First-principles data

When monoclinic potassium trimolybdate (No. 15) is calculated with r²SCAN0, the formation energy per atom is -2.1 eV/atom.

We ran rVV10 on HfGeO4 (I41/a) and found that its formation energy per atom is -2.7 eV/atom.

When sillenite bismuth silicon oxide is calculated with r²SCAN+D4, the formation energy per atom is -1.5 eV/atom.

We ran revPBE on thortveitite-type Mn2P2O7 (C2/m) and found that its formation energy per atom is -1.8 eV/atom.

We ran r²SCAN on scheelite-type barium molybdate (No. 88) and found that its formation energy per atom is -2.8 eV/atom. Experiment gives it a formation enthalpy of -1507.5 kJ/mol (298 K).

When cubic terbium iron garnet (No. 230) is calculated with r²SCANh, the formation energy per atom is -2.7 eV/atom.

When MnP-type iridium monosilicide (No. 62) is calculated with r²SCAN0, the formation energy per atom is -1.0 eV/atom. In the lab, it shows a formation enthalpy of -134 kJ/mol (298 K).

When monoclinic samarium(III) oxide (No. 12) (on the r2SCAN structure) is calculated with RPA, the formation energy per atom is -3.7 eV/atom. Experiment gives Sm2O3 (C2/m) a formation enthalpy of -433.9 kcal/mol (monoclinic, 298.15 K).

We ran BEEF-vdW on TiNiSb (F-43m) and found that its formation energy per atom is -0.4 eV/atom.

We ran revPBE+D3 on Fe4O5 (Cmcm) (remark: D3 may have made this false) and found that its formation energy per atom is -1.1 eV/atom.

We ran r²SCAN+rVV10 on TiCoSn (F-43m) and found that its formation energy per atom is -0.3 eV/atom.

When monoclinic AsSeI (No. 14) is calculated with vdW-DF3-opt2 (remark: it relaxed far from the starting structure), the formation energy per atom is -0.2 eV/atom.